Simulation summary

Compound, Symmetry, System, Theory, Remark, Result
HfNbNi, #46, -, DFT-r2SCAN, -, volumetric mass density 11.06 g/cm^3; mean NN distance 2.610 Å; a-axis lattice constant 4.992 Å; lattice constant b 6.286 Å; lattice parameter c 6.316 Å; mean Hf-site bond distance (CN = 15) 3.049 Å
TaIrCoNi, #119, lattice fixed to that of TaIrPtNi, MACE-MPA-0 (machine-learned potential), without LO-TO splitting, highest phonon wavenumber at q = 0 (without LO–TO splitting) 161 1/cm